DFT results

## substitutional N on an O site with added H near the amorphous HfO2/amorphous InGaZn4O7 interface, a-InGaZn4O7 side of interface 1, d = 2.7 Å
HSE06 hybrid DFT results
remark: one site in one model; includes a wider rearrangement of the stack; the passivant doesn't stay bonded at the defect; not checked against measurements
binding energy (positive if bound) relative to interstitial H 5.8 Å into the amorphous InGaZn4O7 (Fermi level at the VBM of amorphous InGaZn4O7): 0.59 eV